DFT results

Compound; Symmetry; Functional; Permittivity at 633 nm (ε1); Permittivity at 633 nm (ε2)
monoclinic Sn4Pd3Rh; Pm; r2SCAN; 1.0; 23
TbTe3; Cmcm; r2SCAN+rVV10; -3.1; 2.7
TaCoRuIr; Pmmm; r2SCAN; 13; 34
YRh5InAs2; P4/mmm; r2SCAN; -7.1; 25